Calculated properties

Within DFT (LDA), Ba2Cu3FeGa10 (space group Cm) (at a pressure of 5 GPa) is found to have a density of states within about 0.4 eV of the Fermi level of 0.375 states/eV per atom.
AsIn5Sb2SnTe (space group P1) (biaxial ε∥ = +1%, (001) plane) was studied in DFT (r2SCAN), where its energy relative to the unstrained cell equals 1.386 meV/atom and its mean in-plane stress, positive in tension equals 0.656 GPa.
PdCo3SiGe3 (space group Cm) (-2.4% biaxial strain in the (100) plane) was studied in DFT (PBEsol), where its density of states within about 0.2 eV of the Fermi level equals 0.490 states/eV per atom, its energy relative to the unstrained cell equals 10.43 meV/atom and its mean in-plane stress, positive in tension equals -5.471 GPa.
NiPt3S4 (space group Fmmm) was studied in TM, where its volume equals 18 Å³ per atom.
As4BaCaMn4 (space group Pm) (biaxial ε∥ = +1%, (001) plane) was studied in DFT (PBEsol), where its density of states within about 0.2 eV of the Fermi level equals 0.720 states/eV per atom, its spin polarisation near the Fermi level equals 4.13 %, its largest spin moment on one atom equals 2.989 μB, its energy relative to the unstrained cell equals 1.092 meV/atom and its mean in-plane stress, positive in tension equals 0.851 GPa.
Au4Ga4Se7Te (space group P3m1) was studied in HSE06+D3(BJ), where its calculated band gap equals 0.0 eV.
HfTaMo2Ge2 (space group P4mm) was studied in DFT (PBEsol) (remark: without LO-TO splitting), where its highest zone-center phonon equals 266 cm⁻¹.
Within SOGGA, BaRhF6 (space group R-3m) is found to have a density of states within about 0.2 eV of the Fermi level of 0.881 states/eV per atom, a spin polarisation near the Fermi level of -97.34 % and a largest spin moment on one atom of 0.663 μB.